Calculated properties

According to r²SCAN, the yttrium titanium tantalum silicide Y2TiTaSi2 [P-4m2, No. 115] has a N(EF) of 0.55 per eV per atom.